Computed values

At the HSE06 level, Ga₂Au₃B (Pmm2) shows a DOS within ~0.2 eV of E_F of 0.237 states/eV per atom.